compound  case  functional  remark  result
adsorbate-free rutile-type TiO2(110)  ordered monolayer of the phosphonic acid C11H25O3P (R-PO(OH)2 → RPO3H* + H*, R = undecyl, H* on a surface anion)  optB88-vdW on rev-vdW-DF2 geometries  not checked against measurements; sensitive to the slab's thickness; a small difference, which magnifies errors; at one density or more, protons moved, so the layer isn't quite the equation's product  energy change per molecule added on taking the packing density from 2.61 to 3.49 per nm² (negative if energy is released) -3.1 eV
bare tetragonal SrTiO3(001), TiO2-ended  ordered monolayer of the alcohol C8H18O (R-OH → RO* + H*, R = octyl, H* on a surface anion)  r2SCAN+rVV10 on rev-vdW-DF2 geometries  not checked against measurements; a small difference, which magnifies errors  energy change per molecule added on taking the packing density from 3.30 to 4.95 per nm² (negative if energy is released) -1.8 eV
bare wurtzite ZnO(10-10)  ordered monolayer of the alcohol C4H10O (R-OH → RO* + H*, R = butyl, H* on a surface anion)  BEEF-vdW on rev-vdW-DF2 geometries  not checked against measurements; a small difference, which magnifies errors; at one density or more, protons moved, so the layer isn't quite the equation's product  energy change per molecule added on taking the packing density from 2.98 to 3.98 per nm² (negative if energy is released) -1.5 eV; energy change per molecule added on taking the packing density from 3.98 to 4.47 per nm² (negative if energy is released) -1.1 eV